First-principles data

| Crystal | Case | Theory | Remark | Binding energy of the Pd 3d5/2 photoemission line (zero at the Fermi level, calibrated using one measured line) [eV] | Pd 3d5/2 core-level shift with respect to the substrate line [eV] |
|---|---|---|---|---|---|
| bare Pd(111) | surface Pd atom (bonded to H and 9 Pd, and to Si of the adsorbate; 0.1 Å above the adsorbate-free surface's top heavy atom; one of 3 alike) beside reacted SiH3(NiPr2) (split into C6H14NSi (on Pd) and 3 × H (on Pd)), coverage 0.95 per nm² | PBEsol ΔSCF on r2SCAN+rVV10 geometries | its lab check passed, but had no case like this; other products may be lower | 335.91 | 0.82 |